{"formula": "Cl on O's site in amorphous InGaZnO4 of low density (5.24 g/cm³)", "case": "at an O site originally bonded to Zn at 2.02 Å, Zn at 2.04 Å, In at 2.22 Å, In at 2.23 Å", "xc": "HSE06 (relaxed in HSE06)", "remark": "a learned potential made the glass; not checked against measurements; one site in one model", "transition level below conduction band (+1/-1) [eV]": -0.55}